Calculated properties

Within HSE06-D3(BJ)//r²SCAN+rVV10, the etch step (*Si)GeCl3 + *Si-Cl → *Si-*Si + GeCl4(g), where the two that stay were already bonded before the step (GeCl4 leaving, with a neighbour's Cl; once the site has reacted with 2 Cl2; Ge in place of the reacting Si atom) on Si(100)-(2×1), with one Cl on each dimer atom (1.18 nm² cell) (remark: r2SCAN+rVV10 missed its lab check on barriers; includes the strain of a crowded layer) is found to have an energy barrier referenced to an intermediate of 0.48 eV, an energy barrier of the back reaction from an intermediate of 0.36 eV and a maximum energy climb along the path through desorption, from any state to a later one of 0.48 eV.

Within r²SCAN+rVV10, the reaction triazole → C2H3N3* (with its ring open; triazole = 1,2,4-triazole) on clean TiN(100) surface (surface cell area 1.16 nm²) (remark: this method missed its lab check on barriers) is found to have an Ea from the adsorbed state of 1.18 eV and an apparent barrier (transition state vs. separated reactants) of 0.03 eV.